{"compound": "monoclinic Y₃Ga₄Al₂", "space_group": "#12", "method": "r2SCAN meta-GGA", "elastic stiffness constant C44 [GPa]": 63.1, "elastic stiffness constant C55 [GPa]": 54.2, "elastic stiffness constant C66 [GPa]": 62.2, "elastic stiffness constant C15 [GPa]": -19.8, "elastic stiffness constant C25 [GPa]": -9.0, "elastic stiffness constant C35 [GPa]": -20.7}
{"compound": "tetragonal Ca₂Ni₄GaSn₃", "space_group": "#115", "method": "r2SCAN meta-GGA", "reflectance at a wavelength of 450 nm [%]": 42, "reflectance at a wavelength of 550 nm [%]": 56, "reflectance at a wavelength of 633 nm [%]": 64, "reflectance at a wavelength of 650 nm [%]": 65}